With RPBE//rev-vdW-DF2, we obtain for the reaction WH2Cp2(g) + 26 O3(g) → W(s) + 10 CO2(g) + 26 O2(g) + 6 H2O(g) (remark: this method missed its lab check, putting depositions too far uphill) an electronic reaction energy of -93.18 eV, a reaction free energy with each gas at 1 bar (200 °C) of -102.97 eV, a reaction free energy with each gas at 1 bar (300 °C) of -105.15 eV and a reaction free energy with each gas at 1 bar (400 °C) of -107.27 eV. With harmonic transition-state theory on rev-vdW-DF2, we obtain for Ru(acac)3* → Ru(CH3C(O)CHC(CH2)O)(acac)2* + H* on Al-modified Ru(0001) (Al coverage 13.2 nm⁻²) (1.59 nm² cell, acac: acetylacetonate) (remark: this method missed its lab check on clean surfaces' barriers; the surface itself rearranges; the search may have missed a lower arrangement of the layer; may be too fast, as any rise to the separated fragments isn't counted) a log10 of the forward rate constant in s⁻¹ (200 °C) of 6.9, a log10 of the forward rate constant in s⁻¹ (300 °C) of 7.9, a log10 of the forward rate constant in s⁻¹ (400 °C) of 8.6 and a log10 of the reaction probability per collision from the gas (300 °C) of 0.0. With r2SCAN ΔSCF on r2SCAN+rVV10 geometries, we obtain for an O atom (in C5MoO5; bonded to C, and to 3 Ta of the surface; one of 3 alike) of the adsorbed product of the step Mo(CO)6 → Mo(CO)5* + CO* on Ta(110) (clean surface) (coverage 0.81 per nm²) (remark: not checked against measurements; the product may have lower forms) a core-level O 1s binding-energy shift (relative to O bonded to C in gaseous hexacarbonylmolybdenum, after adding the adsorbate-free surface's work function) of -2.80 eV, an initial-state part of the O 1s shift (relative to O bonded to C in gaseous hexacarbonylmolybdenum, after adding the adsorbate-free surface's work function) of 0.17 eV and a final-state (screening) part of the O 1s shift (relative to O bonded to C in gaseous hexacarbonylmolybdenum, after adding the adsorbate-free surface's work function) of -2.97 eV. With r2SCAN+rVV10, we obtain for the band of the As-H stretch of AsH2 bonded to Si (2 modes per cell) at the reacting site after the step AsH3(g) → AsH2* + H* (at the two atoms of one dimer (bare Si and bare Si)) on (2×1) reconstruction of clean Si(001) (2.4 nm² cell) (remark: not checked against measurements; the product may have lower forms) an infrared intensity (per cell, field normal to the surface) of 3.9 km/mol. Calculations on a (001)-oriented SrTiO3/SrHfO3 perovskite superlattice (2 and 2 cation planes in turn, stress-free, space group Pmc21, pseudocubic axes a ≤ b) with r2SCAN+rVV10 (remark: not checked against measurements) yield a lattice constant a of 4.005 Å, a lattice constant b of 4.005 Å, a lattice constant c of 3.977 Å, a volume per formula unit of 63.80 Å³, a mean bond angle at the anions that join octahedra of 162.3 degrees and a largest deviation of a cell angle from 90° of 0.1 degrees. With ωB97M-V//ωB97X-D3(BJ), we obtain for the gas-phase dissociative electron attachment e⁻ + W(O)Et4 → WEt4 + O⁻ (remark: not checked against measurements) a thermochemical threshold energy at 0 K of 4.86 eV. Calculations on silicon on the carbon site near the interface of nitrided SiO2 on 4H-SiC(11-20) (3.8 Å into the 4H-SiC from interface 2, at a site bonded to 4 Si, Fermi level at the VBM of 4H-SiC, against Si and graphite) with HSE06 (remark: one site in one model; not checked against measurements) yield a formation energy (charge +2) of 3.84 eV, a formation energy (charge +1) of 3.80 eV and a formation energy (charge 0) of 4.25 eV. With TASK on r2SCAN+rVV10 geometries, we obtain for a parallel-plate capacitor of wurtzite-type Al0.67Sc0.33N(0001) with both Mo(110) plates grounded (8 cation planes thick, ordered alloy with zigzag chains of the rarer cation, bcc Mo strained to fit the film, abrupt single-domain model, with 1/3 N removed for each outermost cation at its top interface, polarized away from the top interface) (remark: the same calculation in HSE06 missed its lab check) an electron barrier (interface that the polarization points away from) of 1.12 eV, an electron barrier (interface that the polarization points toward) of 1.82 eV, a hole barrier (interface that the polarization points away from) of 2.87 eV and a hole barrier (interface that the polarization points toward) of 2.16 eV. Calculations on the band of the O-H stretch of OH bonded to two Al (one mode per cell) at the reacting site after the step O-H* + RuCp2 → O-Ru(C5H5)* + CpH on hydroxylated α-Al2O3(0001) (15.3 bridging OH/nm²) (1.4 nm² cell) with rev-vdW-DF2 (remark: the product may have lower forms) yield a mean length of the stretching bonds of 0.972 Å. With ωB97X-D3(BJ), we obtain for the gas-phase ligand exchange Zr(N(CH3)2)4 + Zn(C2H5)2 → Zr(N(CH3)2)3(C2H5) + Zn(N(CH3)2)(C2H5) a Zr-C distance (new bond in the first product) of 2.26 Å, a Zr-C Mayer bond order (new bond in the first product) of 0.97, a Hirshfeld charge on the Zr in the first product of 0.64 e, a Zn-N distance (new bond in the second product) of 1.82 Å, a Zn-N Mayer bond order (new bond in the second product) of 0.98 and a Hirshfeld charge on the Zn in the second product of 0.50 e. Calculations on the reaction TiI4* → TiI3* + I* on Al-terminated γ-TiAl(110) precovered with 8.8 CH3 per nm² (1.37 nm² cell) with rev-vdW-DF2 (remark: the layer has a lower arrangement that the search missed; the surface itself rearranges; counts from the reactant's rearranged layer; the search may have missed a lower arrangement of the layer; may include a further rebuilding of the surface; the layer is metastable; DFT didn't follow the whole path) yield a Ti-I distance in the transition state (breaking bond) of 3.28 Å, a magnitude of the transition state's imaginary frequency (rigid slab) of 9 cm-1, a net Bader charge on the adsorbate in the transition state of -0.41 e and a zero-point correction to the forward barrier of -0.01 eV. With HSE06 ΔSCF, we obtain for an N atom (bonded to 3 Si at 1.65 to 1.78 Å; 2.8 Å from the defect's centre; 3.7 Å into the amorphous Si3N4 from the other interface) at an N vacancy (charge +1; 4.3 Å into the amorphous Si3N4 from the interface) in a stack of Si3N4 on Si(001) (remark: atoms' shifts narrowly missed their lab check; one small model of the interface) a core-level N 1s binding-energy shift (relative to the mean line inside the amorphous Si3N4 without the defect) of 1.50 eV.